DFT results

Formula, Theory, Remark, Static dielectric constant
amorphous LaTiMgYOx (La:Ti:Mg:Y = 55:19:17:9), r²SCAN, a learned potential made the glass, 23.8
amorphous Si62Ba38 oxide, r²SCAN, a learned potential made the glass, 8.68
amorphous ZrTaTiAlOx (Zr:Ta:Ti:Al = 50:19:17:14), r²SCAN, a learned potential made the glass, 21.0
"amorphous Si₀.₄₄₃C₀.₁₃₉N₀.₄₁₈:H (21 at.% H, 2.658 g/cc)", r²SCAN, a learned potential made the glass, 8.12
amorphous SiAlSrOx (Si:Al:Sr = 50:33:17), r²SCAN, a learned potential made the glass, 6.97
amorphous Zn56Sn33Al11 oxide, r²SCAN, a learned potential made the glass, 13.7
"amorphous Si-B-O-N (cation ratio Si:B = 93:7, N/(N+O) = 0.65)", r²SCAN, a learned potential made the glass, 6.92
amorphous PbGeTeOx (Pb:Ge:Te = 48:17:35), r²SCAN, a learned potential made the glass, 16.7